First-principles data

r2SCAN gives BiIrO6Zr (P-31c) a field gradient Vzz (Ir) of 9.71 ×10²¹ V/m², a field gradient's asymmetry (Ir) of 0.00, a quadrupole coupling size (Ir) of 192 MHz and a highest NQR line (Ir) of 95.8 MHz.
r2SCAN predicts that Hg2Yb (P6/mmm) has a field gradient Vzz (Hg) of 38.9 ×10²¹ V/m², a field gradient's asymmetry (Hg) of 0.00, a quadrupole coupling size (Hg) of 364 MHz and a highest NQR line (Hg) of 182 MHz.
r2SCAN predicts that skutterudite iridium triphosphide has a field gradient Vzz (Ir) of -4.35 ×10²¹ V/m², a field gradient's asymmetry (Ir) of 0.00, a quadrupole coupling size (Ir) of 85.7 MHz and a highest NQR line (Ir) of 42.9 MHz.
r2SCAN gives BaSr2LaPt (P4/mmm) a field gradient Vzz (Pt) of 35.8 ×10²¹ V/m² and a field gradient's asymmetry (Pt) of 0.00.
r2SCAN gives AuSb2Zn (Cm) a field gradient Vzz (Au) of -21.7 ×10²¹ V/m², a field gradient's asymmetry (Au) of 0.01, a quadrupole coupling size (Au) of 287 MHz and a highest NQR line (Au) of 144 MHz.
r2SCAN predicts that K2NaIrF6 (I4/m) has a field gradient Vzz (Ir) of 0.90 ×10²¹ V/m², a field gradient's asymmetry (Ir) of 0.00, a quadrupole coupling size (Ir) of 17.8 MHz and a highest NQR line (Ir) of 8.92 MHz.
r2SCAN+U+rVV10 predicts that Cl2FeHg (C2/m) has a field gradient Vzz (Hg) of 7.66 ×10²¹ V/m², a field gradient's asymmetry (Hg) of 0.17, a quadrupole coupling size (Hg) of 71.7 MHz and a highest NQR line (Hg) of 36.0 MHz.
r2SCAN predicts that ScMgPt2Al2 (P-3m1) has a field gradient Vzz (Pt) of 27.9 ×10²¹ V/m² and a field gradient's asymmetry (Pt) of 0.00.
r2SCAN predicts that Ga3PtSr2 (Pmm2) has a field gradient Vzz (Pt) of 29.3 ×10²¹ V/m² and a field gradient's asymmetry (Pt) of 0.52.
r2SCAN gives Ga3Ir4V (I4/mmm) a field gradient Vzz (Ir) of 14.3 ×10²¹ V/m² and a field gradient's asymmetry (Ir) of 0.56.
r2SCAN predicts that B2CaCoRu2 (Cmmm) has a field gradient Vzz (Ca) of 5.06 ×10²¹ V/m², a field gradient's asymmetry (Ca) of 0.92, a quadrupole coupling size (Ca) of 4.99 MHz, a highest NQR line (Ca) of 0.973 MHz, a field gradient Vzz (Co) of -11.6 ×10²¹ V/m² and a field gradient's asymmetry (Co) of 0.41.
r2SCAN gives Ba2SrZn (P4/mmm) a field gradient Vzz (Zn) of 1.21 ×10²¹ V/m², a quadrupole coupling size (Zn) of 3.58 MHz and a highest NQR line (Zn) of 1.07 MHz.